Computed values

Substitutional Ge on the Ga site (Ge_{Ga}) in chalcopyrite GaCuS2 (substitution level 1/8) was studied in r2SCAN (remark: doubtful), where its net spin magnetisation per cell equals 0.110 Bohr magnetons and its maximum spin magnetic moment on a single atom equals 0.018 Bohr magnetons.

Within LDA, neutral antisite Sn on the Ge sublattice (Sn_{Ge}) (site 7 of 9) in Sn5Ge9Si2 (Cm, monoclinic) (periodic cell with 48 atoms) is found to have a DOS near E_F (about ±0.4 eV) of 0.082 states/eV per atom.

Within MACE-MPA-0+D3(BJ) (machine-learned potential), the (1 1 0) face of Ca2CdAsBi (Cmc2_1, orthorhombic) (t_film = 8.6 Å) is found to have a surface energy per unit area of 1.00 J/m2.

The (11-20) surface of BaRhZn2 (R3m) (8.7 Å film) was studied in HSE06, where its calculated bandgap energy equals 0.00 eV.

Within r2SCAN+rVV10, neutral antisite W on the Te sublattice (W_{Te}) (site 1 of 3) in W2SeTe3 (P-3m1, trigonal) (periodic cell with 48 atoms) is found to have a calculated gap between the highest occupied and lowest unoccupied levels of 0.000 eV.

Within optB88-vdW, a neutral Cu interstitial in Ag6TaNbS8 (P-4m2) (32-atom cell) is found to have a calculated widest gap in the density of states around E_F of 1.246 eV and a calculated gap between the highest occupied and lowest unoccupied levels of 0.000 eV.

Within r2SCAN+rVV10, a neutral missing Br atom (Va_{Br}) (next to 3 V) in a sheet of V2CdBr6 (vanadium cadmium bromide) (periodic cell with 27 atoms) (remark: not the ground state) is found to have an E_vac − E_CBM of 3.35 eV.

Substitutional Cs on the Rb site (Cs_{Rb}) in RbCuO2 (rubidium copper oxide) (C2/c, monoclinic) (substitution level 1/8) was studied in HSE06, where its calculated widest gap in the density of states around E_F equals 2.985 eV and its calculated gap between the highest occupied and lowest unoccupied levels equals 2.985 eV.

intermetallic Sr2Pd2Zn3 (C2/m, monoclinic) was studied in PBEsol, where its elastic-constant Debye temperature T_D equals 239.3 K.

K3Ta2FeO9 (P-3m1) was studied in HSE06, where its calculated widest gap in the density of states around E_F equals 1.345 eV, its calculated gap between the highest occupied and lowest unoccupied levels equals 1.345 eV and its maximum spin magnetic moment on a single atom equals 2.765 Bohr magnetons.

Within PBEsol, the neutral O interstitial (O_{i}) in C15 Ni2Gd (periodic cell with 24 atoms) (remark: doubtful) is found to have a net spin magnetisation per cell of 56.3 Bohr magnetons.

Within r2SCAN, intermetallic Ti5Ga3 (I4/mcm, tetragonal) is found to have a DOS near E_F (about ±0.4 eV) of 0.686 states/eV per atom, a spin polarization near the Fermi level of -1.50 % and a maximum spin magnetic moment on a single atom of 0.728 Bohr magnetons.

Within r2SCAN, substitutional vanadium on the Cr site in intermetallic NbCrPt6 (P4/mmm, tetragonal) (substitution level 1/4) is found to have a DOS near E_F (about ±0.4 eV) of 0.665 states/eV per atom, a spin polarization near the Fermi level of 47.34 %, a net spin magnetisation per cell of 13.17 Bohr magnetons and a maximum spin magnetic moment on a single atom of 3.625 Bohr magnetons.

Within r2SCAN, intermetallic Mg2LaPt (Cmcm, orthorhombic) is found to have an atomic volume of 23.5 Å3/atom.

Within r2SCAN+SOC, substitutional Nb on the Ru site (Nb_{Ru}) in intermetallic Ru2Al3 (I4/mmm, tetragonal) (substitution level 1/10) is found to have a DOS near E_F (about ±0.4 eV) of 0.276 states/eV per atom.

Ga10InAlP8As4 (Cm, monoclinic) was studied in PBEsol, where its atomic volume equals 21.4 Å3/atom.